Simulation summary

According to DFT-r2SCAN, YScInAl (P4mm) has an average atomic basin volume of yttrium from Bader analysis of 18.1 Å3, an average atomic basin volume of scandium from Bader analysis of 13.2 Å3, an average atomic basin volume of indium from Bader analysis of 31.4 Å3 and an average atomic basin volume of aluminum from Bader analysis of 28.6 Å3.
According to DFT-r2SCAN, ordered BaIn0.5Ga1.5Al2 (P-4m2) has an average atomic basin volume of barium from Bader analysis of 26.7 Å3, an average atomic basin volume of indium from Bader analysis of 29.2 Å3, an average atomic basin volume of gallium from Bader analysis of 28.4 Å3 and an average atomic basin volume of aluminum from Bader analysis of 17.1 Å3.
At the DFT-r2SCAN level, ZrPd2Cd (Fm-3m) shows an average atomic basin volume of zirconium from Bader analysis of 13.7 Å3, an average atomic basin volume of palladium from Bader analysis of 19.9 Å3 and an average atomic basin volume of cadmium from Bader analysis of 16.8 Å3.
At the DFT-r2SCAN level, Nb2MoCu (P4/mmm) shows an average atomic basin volume of niobium from Bader analysis of 15.2 Å3, an average atomic basin volume of molybdenum from Bader analysis of 17.8 Å3 and an average atomic basin volume of copper from Bader analysis of 15.3 Å3.
According to DFT-r2SCAN, Y2NiIr4Ga3 (P-4m2) has an average atomic basin volume of yttrium from Bader analysis of 14.9 Å3, an average atomic basin volume of nickel from Bader analysis of 13.1 Å3, an average atomic basin volume of iridium from Bader analysis of 23.0 Å3 and an average atomic basin volume of gallium from Bader analysis of 13.0 Å3.
According to DFT-r2SCAN, Bi2PaMoO8 (Cmmm) has an average atomic basin volume of bismuth from Bader analysis of 17.7 Å3, an average atomic basin volume of protactinium from Bader analysis of 16.3 Å3, an average atomic basin volume of molybdenum from Bader analysis of 10.3 Å3 and an average atomic basin volume of oxygen from Bader analysis of 15.0 Å3.
At the DFT-r2SCAN level, Ba2YBiO6 (C2/m) shows an average atomic basin volume of barium from Bader analysis of 23.5 Å3, an average atomic basin volume of yttrium from Bader analysis of 11.9 Å3, an average atomic basin volume of bismuth from Bader analysis of 12.1 Å3 and an average atomic basin volume of oxygen from Bader analysis of 14.6 Å3.
At the r²SCAN+rVV10 level, CeOAt (P4/nmm) shows an average atomic basin volume of cerium from Bader analysis of 19.6 Å3, an average atomic basin volume of oxygen from Bader analysis of 13.3 Å3 and an average atomic basin volume of astatine from Bader analysis of 48.2 Å3.
At the r²SCAN+rVV10 level, TlMnScSe3 (Cmcm) shows an average atomic basin volume of thallium from Bader analysis of 29.2 Å3, an average atomic basin volume of manganese from Bader analysis of 13.1 Å3, an average atomic basin volume of scandium from Bader analysis of 10.9 Å3 and an average atomic basin volume of selenium from Bader analysis of 31.8 Å3.
At the DFT-r2SCAN level, SrGa2Al6 (P4/mmm) shows an average atomic basin volume of strontium from Bader analysis of 18.6 Å3, an average atomic basin volume of gallium from Bader analysis of 27.4 Å3 and an average atomic basin volume of aluminum from Bader analysis of 15.9 Å3.
According to DFT-r2SCAN, HfFeGe (I4/mmm) has an average atomic basin volume of hafnium from Bader analysis of 14.8 Å3, an average atomic basin volume of iron from Bader analysis of 12.9 Å3 and an average atomic basin volume of germanium from Bader analysis of 20.3 Å3.
At the DFT-r2SCAN level, Sr3In8Ga3 (Immm) shows an average atomic basin volume of strontium from Bader analysis of 20.9 Å3, an average atomic basin volume of indium from Bader analysis of 29.6 Å3 and an average atomic basin volume of gallium from Bader analysis of 24.3 Å3.
At the DFT-r2SCAN level, Mn4Ga2CN (P-3m1) shows an average atomic basin volume of manganese from Bader analysis of 10.1 Å3, an average atomic basin volume of gallium from Bader analysis of 17.0 Å3, an average atomic basin volume of carbon from Bader analysis of 9.8 Å3 and an average atomic basin volume of nitrogen from Bader analysis of 10.1 Å3.
According to DFT-r2SCAN, Mn2Pt5Ga (Pbam) has an average atomic basin volume of manganese from Bader analysis of 9.7 Å3, an average atomic basin volume of platinum from Bader analysis of 17.8 Å3 and an average atomic basin volume of gallium from Bader analysis of 10.6 Å3.
According to r²SCAN+rVV10, RbNaGa2Cl8 (R-3) has an average atomic basin volume of rubidium from Bader analysis of 28.9 Å3, an average atomic basin volume of sodium from Bader analysis of 9.3 Å3, an average atomic basin volume of gallium from Bader analysis of 10.9 Å3 and an average atomic basin volume of chlorine from Bader analysis of 32.3 Å3.
At the r²SCAN+rVV10 level, LiCdAsS4 (I-4) shows an average atomic basin volume of lithium from Bader analysis of 3.6 Å3, an average atomic basin volume of cadmium from Bader analysis of 19.9 Å3, an average atomic basin volume of arsenic from Bader analysis of 14.3 Å3 and an average atomic basin volume of sulfur from Bader analysis of 32.4 Å3.
According to r²SCAN+rVV10, C14H12N2O10Zn (P21/c) has an average atomic basin volume of nitrogen from Bader analysis of 12.6 Å3, an average atomic basin volume of hydrogen from Bader analysis of 3.5 Å3, an average atomic basin volume of zinc from Bader analysis of 9.0 Å3, an average atomic basin volume of carbon from Bader analysis of 8.4 Å3 and an average atomic basin volume of oxygen from Bader analysis of 16.3 Å3.
According to DFT-r2SCAN, InGa2Sn (P4/mmm) has an average atomic basin volume of indium from Bader analysis of 23.1 Å3, an average atomic basin volume of gallium from Bader analysis of 20.6 Å3 and an average atomic basin volume of tin from Bader analysis of 25.6 Å3.
According to DFT-r2SCAN, La5Os2O12 (C2/m) has an average atomic basin volume of lanthanum from Bader analysis of 18.9 Å3, an average atomic basin volume of osmium from Bader analysis of 11.2 Å3 and an average atomic basin volume of oxygen from Bader analysis of 14.3 Å3.
According to DFT-r2SCAN, Fe7GaN2 (Fm-3m) has an average atomic basin volume of iron from Bader analysis of 11.2 Å3, an average atomic basin volume of gallium from Bader analysis of 14.6 Å3 and an average atomic basin volume of nitrogen from Bader analysis of 8.3 Å3.
According to DFT-r2SCAN, Dy2Ni2In (Cmmm) has an average atomic basin volume of dysprosium from Bader analysis of 17.3 Å3, an average atomic basin volume of nickel from Bader analysis of 17.9 Å3 and an average atomic basin volume of indium from Bader analysis of 29.9 Å3.
According to DFT-r2SCAN, Ca2Pd2Pt2As3 (I-4m2) has an average atomic basin volume of calcium from Bader analysis of 13.6 Å3, an average atomic basin volume of palladium from Bader analysis of 19.3 Å3, an average atomic basin volume of platinum from Bader analysis of 27.0 Å3 and an average atomic basin volume of arsenic from Bader analysis of 19.2 Å3.
According to r²SCAN+rVV10, CsBeScSe3 (Cmcm) has an average atomic basin volume of cesium from Bader analysis of 36.1 Å3, an average atomic basin volume of beryllium from Bader analysis of 2.5 Å3, an average atomic basin volume of scandium from Bader analysis of 10.5 Å3 and an average atomic basin volume of selenium from Bader analysis of 36.1 Å3.
According to DFT-r2SCAN, PdAu3 (Pmmn) has an average atomic basin volume of palladium from Bader analysis of 15.3 Å3 and an average atomic basin volume of gold from Bader analysis of 17.4 Å3.
According to DFT-r2SCAN, YBi2O4Cl (P4/mmm) has an average atomic basin volume of yttrium from Bader analysis of 12.0 Å3, an average atomic basin volume of bismuth from Bader analysis of 19.9 Å3, an average atomic basin volume of oxygen from Bader analysis of 13.4 Å3 and an average atomic basin volume of chlorine from Bader analysis of 28.4 Å3.
At the DFT-r2SCAN level, SrAgW2O8 (P-1) shows an average atomic basin volume of silver from Bader analysis of 17.3 Å3, an average atomic basin volume of strontium from Bader analysis of 17.3 Å3, an average atomic basin volume of tungsten from Bader analysis of 9.2 Å3 and an average atomic basin volume of oxygen from Bader analysis of 14.4 Å3.
According to DFT-r2SCAN, Sr2Pd4GeSb3 (P-4m2) has an average atomic basin volume of strontium from Bader analysis of 19.2 Å3, an average atomic basin volume of palladium from Bader analysis of 22.2 Å3, an average atomic basin volume of germanium from Bader analysis of 20.7 Å3 and an average atomic basin volume of antimony from Bader analysis of 25.8 Å3.
According to DFT-r2SCAN, CsTl(HF2)2 (I422) has an average atomic basin volume of cesium from Bader analysis of 33.0 Å3, an average atomic basin volume of thallium from Bader analysis of 30.9 Å3, an average atomic basin volume of hydrogen from Bader analysis of 0.9 Å3 and an average atomic basin volume of fluorine from Bader analysis of 17.1 Å3.
According to r²SCAN+rVV10, Y4P2Te (R-3m) has an average atomic basin volume of yttrium from Bader analysis of 21.2 Å3, an average atomic basin volume of phosphorus from Bader analysis of 31.8 Å3 and an average atomic basin volume of tellurium from Bader analysis of 38.0 Å3.
At the r²SCAN+U level, K2VF5·H2O (C2/c) shows an average atomic basin volume of potassium from Bader analysis of 19.4 Å3, an average atomic basin volume of vanadium from Bader analysis of 7.8 Å3, an average atomic basin volume of oxygen from Bader analysis of 17.8 Å3, an average atomic basin volume of hydrogen from Bader analysis of 1.5 Å3 and an average atomic basin volume of fluorine from Bader analysis of 16.2 Å3.
According to r²SCAN+U, RbCeScCl6 (C2/c) has an average atomic basin volume of rubidium from Bader analysis of 29.4 Å3, an average atomic basin volume of cerium from Bader analysis of 21.5 Å3, an average atomic basin volume of scandium from Bader analysis of 11.2 Å3 and an average atomic basin volume of chlorine from Bader analysis of 35.3 Å3.
At the DFT-r2SCAN level, YbB4 (ytterbium tetraboride) (P4/mbm) shows an average atomic basin volume of ytterbium from Bader analysis of 14.1 Å3 and an average atomic basin volume of boron from Bader analysis of 9.1 Å3.